Simulation summary

When holes in LiAlB14 (Imma) is calculated with r2SCAN+SOC, the maximum PF/τ at 300 K with a Seebeck coefficient of at least 100 μV/K in magnitude is 11 ×10¹⁰ W/(m K² s).
We ran r²SCAN on KBePO4 (potassium beryllium phosphate) (Pna2_1, orthorhombic) and found that its maximum Pockels coefficient r_max is 0.85 pm/V, its maximum electro-optic figure of merit n³r is 3.17 pm/V and its largest n³r divided by the dielectric constant along the field is 0.46 pm/V.
When GeSi7O16 (P3_121, trigonal) (temperature: 300 K) is calculated with r²SCAN, the median free path of the heat carriers is 16 nm, the median heat-carrier speed is 3.1 km s⁻¹ and the median τph (heat carriers) is 7.1 ps.
We ran HSE06+SOC on CoTaTe2 (P3m1) and found that its intrinsic S at 600 K is 98 uV/K and its intrinsic S at 900 K is 93 uV/K.